Task: estimate the r2SCAN+rVV10 result for a (110) slab of lithium titanium selenide Li2TiSe3 (C2/m).
Answer: surface energy per unit area 0.5 J/m²